Simulation summary

Task: estimate the r2SCAN result for Fe7PtN2 (Fm-3m).
Answer: net magnetic moment 1.9 μB/atom